- hydroxylated α-Al2O3(0001), with 15.3 bridging OH per nm², reaction O-AlMeCl* + H2O → O-AlCl(OH)* + CH4 (co-reactant's ligand exchange; following O-H* + AlMe2Cl → O-AlMeCl* + CH4; the grafted Al is bonded to one O and two OH of the surface), 1.37 nm² cell: r2SCAN+rVV10 Al-O bond length of the newly formed bond in the product 1.78 Å
- α-cristobalite SiO2(101) with 4.9 single silanols per nm², reaction O-AlMe(OiPr)* + O3 → O-Al(OiPr)(OOOMe)* (oxidant's insertion; following O-H* + AlMe2(OiPr) → O-AlMe(OiPr)* + CH4; the grafted Al is bonded to one O and one OH of the surface), 1.63 nm² cell: r2SCAN+rVV10 Al-O bond length of the newly formed bond in the product 1.79 Å, C-O bond length of the newly formed bond in the product 1.42 Å